DFT results

| compound | symmetry | system | theory | remark | result |
|---|---|---|---|---|---|
| GeSi2 | P-3m1 | - | WC | - | calculated energy of the lowest unoccupied state relative to the highest occupied state 0.101 eV |
| Zn₂Sn₂NAs₃ | C2 | point defect Ge_As (site 1 of 2), 1/12 substitution | r²SCAN+D3(BJ)-ATM | - | calculated energy of the lowest unoccupied state relative to the highest occupied state 0.000 eV |
| BeV₂O₆ | C2 | neutral interstitial vanadium, calculated in a cell of 36 atoms | r²SCAN+D3(BJ)-ATM | - | calculated energy of the lowest unoccupied state relative to the highest occupied state 0.485 eV |
| Sr₂CoZnO₂Se₂ | Cm | - | GAM | - | calculated energy of the lowest unoccupied state relative to the highest occupied state 0.427 eV |
| Ca5CoO6 | C2/m | F substituting for O (site 2 of 2), 1 in 18 | HSE06 | - | calculated energy of the lowest unoccupied state relative to the highest occupied state 1.063 eV; net μ_spin per cell 8 μB; largest atomic spin magnetic moment 2.744 μB |
| ZrTe₅ (zirconium pentatelluride) | Cmcm | point defect P_Te (next to 4 Te and 2 Zr), 1/30 substitution | optB88-vdW | - | calculated energy of the lowest unoccupied state relative to the highest occupied state 0.000 eV |
| In₂SiO₅ | P1̄ | point defect Pb_In (site 4 of 4), 1/8 substitution | HLE16 | - | calculated energy of the lowest unoccupied state relative to the highest occupied state 0.165 eV |
| ZrSSe | P3m1 | As substituting for Se (site 5 of 5), 1 in 15 | r²SCAN+D3(BJ) | - | calculated energy of the lowest unoccupied state relative to the highest occupied state 0.000 eV |
| O1-nickel(IV) oxide | - | point defect Cu_Ni, 1/9 substitution | HSE06+D3(BJ) | - | calculated energy of the lowest unoccupied state relative to the highest occupied state 0.000 eV; net μ_spin per cell 1 μB; largest atomic spin magnetic moment 0.685 μB |
| InAl₃P₃Sb | R3m | point defect Zn_Al (next to 4 P), 1/12 substitution | HSE06 | - | calculated energy of the lowest unoccupied state relative to the highest occupied state 0.000 eV |
| HfSn3S7Se | R3m | neutral S vacancy (site 1 of 3), 24-atom cell | optB86b-vdW | - | calculated energy of the lowest unoccupied state relative to the highest occupied state 0.000 eV |
| anticotunnite dilithium oxide | - | point defect Pd_Li (3-fold site), 6.25% Pd doping | DD-r²SCANH | - | calculated energy of the lowest unoccupied state relative to the highest occupied state 5.061 eV; net μ_spin per cell 1 μB; largest atomic spin magnetic moment 0.768 μB |
| Cd₂GeAs₄ | Pnma | point defect Mn_Cd, 1/8 substitution | optB88-vdW | doubtful: the moment doesn't fit the electron count, so bands are partly filled on this k-mesh | calculated energy of the lowest unoccupied state relative to the highest occupied state 0.000 eV |
| KFeFCl₂ | P4/mmm | point defect Br_F, 1/6 substitution | HSE06 | - | calculated energy of the lowest unoccupied state relative to the highest occupied state 3.744 eV; net μ_spin per cell 0.000 μB; largest atomic spin magnetic moment 3.554 μB |
| AsO₂ (arsenic dioxide) | - | point defect P_O (site 1 of 3) in a sheet, 1/16 substitution | HSE06 | - | calculated energy of the lowest unoccupied state relative to the highest occupied state 2.314 eV; net μ_spin per cell 1 μB; largest atomic spin magnetic moment 0.385 μB |
| Ge₂SnF₈ | C2/m | point defect O_F (site 3 of 3), 1/24 substitution | HSE06 | - | calculated energy of the lowest unoccupied state relative to the highest occupied state 2.146 eV; net μ_spin per cell 1 μB |
| orthorhombic silicon(IV) selenide | - | point defect Ir_Si, 1/12 substitution | DD-r²SCANH | - | calculated energy of the lowest unoccupied state relative to the highest occupied state 1.955 eV; net μ_spin per cell 1 μB; largest atomic spin magnetic moment 0.538 μB |
| YSc₄AlN₆ | P2/m | - | PBEsol | - | calculated energy of the lowest unoccupied state relative to the highest occupied state 0.055 eV |
| SrBi₂ZrO₆ | R3 | neutral point defect V_Zr, calculated in a cell of 40 atoms | r2SCAN | - | calculated energy of the lowest unoccupied state relative to the highest occupied state 1.052 eV |
| ordered NbAs₀.₁₂₅P₀.₈₇₅ | P1 | neutral point defect V_Nb (site 1 of 5), calculated in a cell of 32 atoms | r2SCAN | - | calculated energy of the lowest unoccupied state relative to the highest occupied state 0.000 eV |
| LaCu4In | F-43m | neutral Cu vacancy, 24-atom cell | r2SCAN | - | calculated energy of the lowest unoccupied state relative to the highest occupied state 0.000 eV |
| Ge4SeTe3 | Cm | As substituting for Te (site 2 of 2), 1 in 9 | TPSS | - | calculated energy of the lowest unoccupied state relative to the highest occupied state 0.000 eV |
| In7AlP6As2 | R3m | neutral In vacancy (site 6 of 7), 48-atom cell | PBEsol | doubtful: the moment doesn't fit the electron count, so bands are partly filled on this k-mesh | calculated energy of the lowest unoccupied state relative to the highest occupied state 0.000 eV |
| Cu₂CdGeTe₄ | I4̄2m | point defect Ga_Cd, 1/5 substitution | PBEsol | - | calculated energy of the lowest unoccupied state relative to the highest occupied state 0.000 eV |